Simulation summary

crystal  system  method  z(Cl) − z(top atoms of clean surface) [Å]  Cl offset from the lattice site [Å]  nearest Cl–Ti separation [Å]  nearest Cl–Si separation [Å]  q_Bader(Cl) [e]  maximum host-atom displacement [Å]
Cl substituting for one Si atom at a depth of 2.8 Å in Si/Ti-terminated C54-TiSi2(131)  axes a < b < c  rev-vdW-DF2  -2.80  0.03  2.49  2.75  -0.81  0.39